compound, space group, case, theory, work function [eV], lab value
monoclinic TaW8Mo3, C2/m, "(001) facet, W2Mo termination above TaW2", r²SCAN, 4.7, -
Zr6FeAl2, P-62m, "(11-20) surface, ending in 2 Zr over FeAl2", r²SCAN, 3.4, -
orthorhombic monostrontium ruthenate, -, "(010) facet, O termination above Ru", r²SCAN, 4.8, SrRuO3 (Pnma): work function = 5.3 eV (approximate value)
orthorhombic Ca2RhCuIn, Imm2, "(010) facet, Ca termination above RhCuIn", r²SCAN, 2.2, -
YIr2Si2, P4/nmm, "(001) surface, ending in half a plane of Y over Si", r²SCAN, 2.5, -
tetragonal HfVGe, P4/nmm, "(101) facet, a half layer of Hf termination above V", r²SCAN, 3.6, -
tetragonal LaCrAsO, P4/nmm, "(110) facet, O (out of CrO) termination above LaAs", r²SCAN, 6.3, -
tetragonal La2Ti3VO10, I-4m2, "(101) facet, O termination above La, O and VO", r²SCAN, 2.7, -
rhombohedral In3VO6, R-3, "(10-11) facet, O termination above In, O and InO2", r²SCAN, 5.0, -
tetragonal ScFe4Al8, I4/mmm, "(101) facet, ScFe2Al2 termination above Al", r²SCAN, 4.2, -
LuNiGa4, Cmcm, "(010) surface, ending in Ga over Lu", r²SCAN, 4.5, -
orthorhombic LaCo5P3, Cmcm, "(100) facet, LaCo5P3 termination above LaCo5P3", r²SCAN, 4.1, -
tetragonal LaPd2Al2, P4/nmm, "(103) facet, PdAl termination above PdAl and 2 La", r²SCAN, 3.8, -
hexagonal TaRu3, P-6m2, "(10-10) facet, 2 Ru termination above TaRu", r²SCAN, 4.8, -
tetragonal Ti2CoPd, P4/mmm, "(100) facet, 2 Ti termination above CoPd", r²SCAN, 3.7, -
rhombohedral Sb16Se3, R-3m, "(10-14) facet, Se termination above Sb", r²SCAN+rVV10, 4.4, -
LaPd2O4, I41/a, "(001) surface, ending in half a plane of La over 2 O", r²SCAN, 4.6, -
V9O17, P-1, "(1-11) surface, ending in O over 2 O and 2 V", r²SCAN, 4.6, -
PdAuBi2, P-3m1, "(0001) surface, ending in Au over Bi", r²SCAN, 4.5, -
tetragonal SrPtGe3, I4mm, "(101) facet, Ge termination above Ge and Pt", r²SCAN, 4.6, -
V2GaC, P63/mmc, "(10-10) surface, ending in V2Ga over 2 C", r²SCAN, 4.0, -
cubic Au2TiAl, Fm-3m, "(111) facet, Al termination above Au", r²SCAN, 4.6, -
cubic YbRh, Pm-3m, "(110) facet, YbRh termination above YbRh", r²SCAN, 3.5, -
hexagonal HoCd2, P6/mmm, "(0001) facet, 2 Cd termination above Ho", r²SCAN, 4.2, -